Mg2Co6C (Fm-3m); r²SCAN; interband imaginary permittivity ε″ at 0.5 eV: 83; interband imaginary permittivity ε″ at 0.75 eV: 60; interband imaginary permittivity ε″ at 1 eV: 39; interband imaginary permittivity ε″ at 1.25 eV: 30; interband imaginary permittivity ε″ at 1.5 eV: 22; interband imaginary permittivity ε″ at 2 eV: 19
Cu15InZn4 (#123); r²SCAN; interband imaginary permittivity ε″ at 0.5 eV: 49; interband imaginary permittivity ε″ at 0.75 eV: 17; interband imaginary permittivity ε″ at 1 eV: 7.0; interband imaginary permittivity ε″ at 1.25 eV: 3.7; interband imaginary permittivity ε″ at 1.5 eV: 2.4; interband imaginary permittivity ε″ at 2 eV: 3.0
Cr2Ni3Rh3 (#47); r²SCAN; interband imaginary permittivity ε″ at 3 eV: 18; interband imaginary permittivity ε″ at 5 eV: 5.2
BSb3Zr5 (#193); r²SCAN; interband imaginary permittivity ε″ at 3 eV: 14; interband imaginary permittivity ε″ at 5 eV: 12
CoIn3Sc4 (#123); r²SCAN; interband imaginary permittivity ε″ at 0.5 eV: 39; interband imaginary permittivity ε″ at 0.75 eV: 32; interband imaginary permittivity ε″ at 1 eV: 24; interband imaginary permittivity ε″ at 1.25 eV: 17; interband imaginary permittivity ε″ at 1.5 eV: 19; interband imaginary permittivity ε″ at 2 eV: 17
La6PSe3S2 (C2/m); r²SCAN+rVV10; interband imaginary permittivity ε″ at 3 eV: 3.4; interband imaginary permittivity ε″ at 5 eV: 6.2
BSe3Te3Y8 (#166); r²SCAN+rVV10; interband imaginary permittivity ε″ at 3 eV: 4.8; interband imaginary permittivity ε″ at 5 eV: 6.9
CoGaIrZn (#216); r²SCAN; interband imaginary permittivity ε″ at 3 eV: 10; interband imaginary permittivity ε″ at 5 eV: 6.3
Sc3PtGe3 (C2/m); r²SCAN; interband imaginary permittivity ε″ at 3 eV: 15; interband imaginary permittivity ε″ at 5 eV: 11
AuBaSn3 (#107); r²SCAN; interband imaginary permittivity ε″ at 3 eV: 17; interband imaginary permittivity ε″ at 5 eV: 4.9
As2Au2BaSr (#164); r²SCAN+rVV10; interband imaginary permittivity ε″ at 3 eV: 10; interband imaginary permittivity ε″ at 5 eV: 7.5
Y2HfSi2 (P4/mbm); r²SCAN; interband imaginary permittivity ε″ at 0.5 eV: 31; interband imaginary permittivity ε″ at 0.75 eV: 23; interband imaginary permittivity ε″ at 1 eV: 21; interband imaginary permittivity ε″ at 1.25 eV: 17; interband imaginary permittivity ε″ at 1.5 eV: 16; interband imaginary permittivity ε″ at 2 eV: 14
Y2Rh2Zn3 (C2/m); r²SCAN; interband imaginary permittivity ε″ at 0.5 eV: 61; interband imaginary permittivity ε″ at 0.75 eV: 51; interband imaginary permittivity ε″ at 1 eV: 38; interband imaginary permittivity ε″ at 1.25 eV: 33; interband imaginary permittivity ε″ at 1.5 eV: 25; interband imaginary permittivity ε″ at 2 eV: 15
SrZnIn4 (Cmcm); r²SCAN; interband imaginary permittivity ε″ at 0.5 eV: 138; interband imaginary permittivity ε″ at 0.75 eV: 85; interband imaginary permittivity ε″ at 1 eV: 50; interband imaginary permittivity ε″ at 1.25 eV: 38; interband imaginary permittivity ε″ at 1.5 eV: 35; interband imaginary permittivity ε″ at 2 eV: 23
Nb2Ru5V (#55); r²SCAN; interband imaginary permittivity ε″ at 3 eV: 36; interband imaginary permittivity ε″ at 5 eV: 13
GaPd4Pt3 (#12); r²SCAN; interband imaginary permittivity ε″ at 3 eV: 12; interband imaginary permittivity ε″ at 5 eV: 5.7
AuGaV2 (#123); r²SCAN; interband imaginary permittivity ε″ at 0.5 eV: 37; interband imaginary permittivity ε″ at 0.75 eV: 24; interband imaginary permittivity ε″ at 1 eV: 17; interband imaginary permittivity ε″ at 1.25 eV: 20; interband imaginary permittivity ε″ at 1.5 eV: 19; interband imaginary permittivity ε″ at 2 eV: 18
Ga2Mg8Sn (#12); r²SCAN; interband imaginary permittivity ε″ at 3 eV: 12; interband imaginary permittivity ε″ at 5 eV: 1.8
As3PZr4 (#166); r²SCAN; interband imaginary permittivity ε″ at 3 eV: 12; interband imaginary permittivity ε″ at 5 eV: 11
AsBaBrYb (#160); r²SCAN+rVV10; interband imaginary permittivity ε″ at 3 eV: 3.8; interband imaginary permittivity ε″ at 5 eV: 5.6
La2Zn5Al3 (Ibam); r²SCAN; interband imaginary permittivity ε″ at 3 eV: 15; interband imaginary permittivity ε″ at 5 eV: 8.1
NbNiO6Sr2 (#87); r²SCAN+U; interband imaginary permittivity ε″ at 3 eV: 1.5; interband imaginary permittivity ε″ at 5 eV: 5.7
NbCo2Cu (P4/mmm); r²SCAN; interband imaginary permittivity ε″ at 3 eV: 24; interband imaginary permittivity ε″ at 5 eV: 8.9
CaNSr2Zn (#123); r²SCAN+rVV10; interband imaginary permittivity ε″ at 0.5 eV: 11; interband imaginary permittivity ε″ at 0.75 eV: 18; interband imaginary permittivity ε″ at 1 eV: 14; interband imaginary permittivity ε″ at 1.25 eV: 12; interband imaginary permittivity ε″ at 1.5 eV: 6.1; interband imaginary permittivity ε″ at 2 eV: 3.5